Simulation summary

AgAu [P4/mmm], (101) surface, 9.4 Å film
functional: DFT-PBE
remark: doubtful: the k-mesh, or the interpolation on it, may be too coarse
electron work function: 4.95 eV